Calculations on the Ni2CuIn2(10-10) surface [P-3m1] (slab thickness = 10.7 Å) with r2SCAN yield a DOS within ~0.2 eV of EF of 0.544 states/eV per atom.